Calculated properties

Within RPBE//rev-vdW-DF2, CH3CH2OH(ads) → CH3CHOH(ads) + H(ads) on Ir(111) at a CO precoverage of 7.8 nm⁻² (in-plane cell area 1.03 nm²) (remark: not checked against measurements; the layer rearranges into a higher form than its reference, and a lower one may exist) is found to have a ΔE_rxn (species adsorbed separately) of 0.74 eV.
HF-mediated Ta–O bond scission in the Ta2O5 model cluster TaO(OH)2-OTaO(OH)2 in water (pathway with the entering group first bound to the metal, at 1 M etchant with 2 more explicit waters) was studied in ωB97M-V/SMD//B3LYP-D4 (remark: this method missed its lab check; the vibrations don't confirm a saddle; the metal has fewer neighbors than in many solids, so may react far more easily than its film; the metal may hold too few waters; ωB97M-V's barriers on metals are below measured ones; forms with a further bridge, which can be much lower, were left out), where its ΔE‡_elec(gas) contribution to ΔG‡ (25 °C) equals 50.8 kJ/mol, its ΔΔG‡_solv (continuum model, 25 °C) equals 20.8 kJ/mol, its zero-point vibrational energy (ZPVE) contribution to the Gibbs energy of activation at 25 °C equals -4.2 kJ/mol, its thermal enthalpy contribution to the Gibbs free energy of activation at 25 °C equals -1.4 kJ/mol and its entropic component of the activation free energy (−TΔS, 25 °C) equals 1.0 kJ/mol.
The point defect Rh(Al) in α-alumina (charge +2, spin 1, about C1 symmetry, nucleus: O with 3 Al at 1.91 to 2.08 Å and 1 Rh at 1.94 Å, 1.94 Å from the atom with the most spin) was studied in HSE, where its oxygen-17 hyperfine interaction tensor eigenvalue closest to zero equals -2.22 MHz, its ¹⁷O principal hyperfine coupling constant (middle by magnitude) equals 5.93 MHz, its principal component of A(¹⁷O) with the largest absolute value equals -10.8 MHz and its core contribution to the ¹⁷O Fermi contact term equals 4.71 MHz.
Within RPBE at r2SCAN's lattice, a nearest-neighbor C(N)–Be(B) pair in cubic boron nitride (-1 charge state, C_3v configuration) is found to have an interatomic distance d_C–B from the defect C, averaged over 3 adjacent B atoms of 1.542 Å and an interatomic distance d_Be–N from the defect Be, averaged over 3 adjacent N atoms of 1.625 Å.
Within LAK on r2SCAN geometries, an O atom (bonded to 3 Ga at 1.85 to 1.89 Å) (the highest in coupling of 3 such) in amorphous Ga-Zn oxide (Ga:Zn = 5:1) (defect-free, quenched sample 6) (remark: such values missed their lab check; a learned potential made the glass) is found to have a ¹⁷O quadrupolar coupling constant C_Q of 5.97 MHz.
Within PBEsol on HSE06 geometries, interstitial O (charge -2; 0.8 Å into the amorphous InGa3Zn2O8 from the interface; nearest its centre are O at 0.0 Å, Al at 1.8 Å and Ga at 2.0 Å) in a stack of amorphous Al2O3 on an amorphous InGa3Zn2O8 substrate (remark: atoms' shifts narrowly missed their lab check; one small model of the interface; includes a wider rearrangement of the stack; atoms move off their sites) is found to have a defect-induced O 1s XPS binding energy shift in the initial-state approximation for the one atom of the higher-valued of 2 types located 3.0 Å from the center of the defect of -0.30 eV, a defect-induced O 1s BE shift in the initial-state approximation (one atom, 3.1 Å from the defect center) of -0.27 eV, a defect-induced O 1s BE shift in the initial-state approximation (one atom, 3.3 Å from the defect center) of -0.49 eV and a defect-induced Al 2p BE shift in the initial-state approximation (one atom, 3.5 Å from the defect center) of -0.42 eV.
In solute at the Σ11 (113)/[1-10] symmetrical tilt grain boundary of bcc Mo (solute on the Mo site 1.3 Å away from the interface plane, boundary area of 0.99 nm² per solute atom) was studied in r²SCAN (remark: this method missed its lab check), where its segregation energy relative to a substitutional site in bulk Mo (negative = favorable segregation) equals -0.40 eV.
An O atom (bonded to 1 In and 2 Ga at 1.86 to 2.24 Å) in amorphous phase of In-Ga-Zn-O with 2:3:1 cation stoichiometry (defect-free, melt-quenched sample 6) was studied in LAK on r2SCAN geometries (remark: such values missed their lab check; a learned potential made the glass; the sign means little, as η is near 1), where its ¹⁷O quadrupolar coupling constant C_Q equals 5.96 MHz.
Within r2SCAN with semicore states, an In atom (bonded to 5 O at 2.04 to 2.17 Å) (the lower in coupling of 2 such) in amorphous In-Zn mixed oxide with a molar In-to-Zn ratio of 2:1 (defect-free, melt-quenched sample 6) (remark: such values missed their lab check, which had only other elements; a learned potential made the glass) is found to have a quadrupole coupling constant C_Q of ¹¹⁵In of -216 MHz.
An O atom (bonded to 2 Ga and 1 Zn; 3.82 Å from the defect) at an O vacancy (charge +2; the missing O was bonded to 2 Ga and 1 Zn; nearest metals Ga at 2.1 Å, Ga at 2.4 Å, Ga at 2.8 Å, Ga at 3.0 Å and Zn at 3.2 Å) in amorphous phase of In-Ga-Zn-O with 1:4:1 cation stoichiometry was studied in HSE06 on r2SCAN geometries (remark: such values missed their lab check; a learned potential made the glass), where its ¹⁷O quadrupolar coupling constant C_Q equals 4.91 MHz.
the Si-terminated TaSi2(10-12) slab with one Zr atom substituted for Si in its uppermost atomic plane was studied in r2SCAN+rVV10 on rescaled rev-vdW-DF2 geometries (remark: the same calculation in rev-vdW-DF2 missed its lab check on pure metals), where its Zr-for-Si substitution energy vs. solid zirconium and silicon equals 0.91 eV and its seg. energy (ref. like site at depth 4.2 Å, negative favors this site) equals -0.95 eV.
An O atom (bonded to 1 In and 2 Ga; 3.09 Å from the defect) at an O vacancy (charge 0; the missing O was bonded to 1 In, 1 Ga and 1 Zn; nearest metals Ga at 1.6 Å, Zn at 1.6 Å, In at 1.9 Å, Ga at 3.5 Å and Ga at 3.6 Å) in a-InGaZnO4 (cooling rate 3 K/ps) was studied in r²SCAN (remark: not checked against measurements; a learned potential made the glass; with the core hole its sign may differ), where its ΔEB(O 1s, initial state) with respect to the pristine-film O average equals 0.28 eV and its initial-state O 1s core-level binding energy shift relative to the same atom in the defect-free structure equals -0.18 eV.